Computed values

formula, case, method, remark, stable charge with the Fermi level at the VBM of 4H-SiC [e], stable charge with the Fermi level at the CBM of 4H-SiC [e]
complex of added oxygen and a trivalent silicon center (back-bonded to three C) near the interface in structural model 3 of SiO₂-covered polar-face 4H-SiC, "0.7 Å from the SiO₂/4H-SiC(0001) Si-face interface (interface 1), on the 4H-SiC side", r2SCAN meta-GGA, one site in one model; shallow levels aren't counted; a lower structure may be missing, 0.00, -1